First-principles data

[RPBE ΔSCF on r²SCAN+rVV10 geometries] Ru(0001), with a quarter layer of O in hcp hollows (2×2), surface Ru atom (bonded to 9 Ru, and to Cl of the adsorbate; 1.2 Å below the adsorbate-free surface's top heavy atom) beside intact adsorbed SiMe3Cl, coverage 0.99 per nm² (remark: its lab check passed, but had no case like this; at best metastable, as a reacted form is lower): core-level Ru 3d5/2 binding energy (from the Fermi level, calibrated to one measured line) = 279.63 eV, core-level Ru 3d5/2 binding-energy shift (relative to the substrate's own line) = -0.37 eV
[RPBE ΔSCF on r²SCAN+rVV10 geometries] gaseous tricarbonyl(1,3-cyclohexadiene)ruthenium (Ru(chd)(CO)3), Ru atom (bonded to 7 C), isolated molecular species (remark: its lab check passed, but lacked some of these elements; its calibration, in a metal, may not carry over; less sure for a transition metal in a compound): core-level Ru 3d5/2 binding energy (from the vacuum level, calibrated to one measured line) = 287.22 eV
[r²SCAN ΔSCF on r²SCAN+rVV10 geometries] clean RuAl(110) surface, surface Ru atom (bonded to 6 Al and 4 Ru, and to Si of the adsorbate; 0.1 Å above the adsorbate-free surface's top heavy atom; one of 2 alike) beside intact adsorbed SiH2, θ = 1.00 nm⁻² (remark: its lab check passed, but had no case like this; its calibration, in a metal, may not carry over; at best metastable, as a reacted form is lower): core-level Ru 3d5/2 binding energy (from the Fermi level, calibrated to one measured line) = 278.80 eV